r2SCAN with spin–orbit coupling run on KVO₂(SeO₄)·3H₂O (P2₁), p-type carriers (remark: The holes are so heavy that they may hop rather than move in bands, which the calculation assumes) finished: Seebeck coefficient α for a doping density of 1e+18/cm³ at 900 K = 844 uV/K, Seebeck coefficient α for a doping density of 1e+19/cm³ at 900 K = 646 uV/K, Seebeck coefficient α for a doping density of 1e+20/cm³ at 900 K = 447 uV/K, Seebeck coefficient α for a doping density of 1e+21/cm³ at 900 K = 250 uV/K
r2SCAN run on AlCe₃S₇V (P6₃), at 300 K finished: κ_lat = 1.9 W m⁻¹ K⁻¹, phonon thermal conductivity of the isotopically pure crystal = 1.9 W m⁻¹ K⁻¹, lattice contribution to the thermal conductivity with 100 nm grains = 1.4 W m⁻¹ K⁻¹, lattice component of thermal diffusivity = 1.1 mm²/s, heat capacity at constant volume (Cv) = 1.68 MJ/(m³ K), anharmonic phonon line width in % of frequency (heat-capacity-weighted average) = 1.6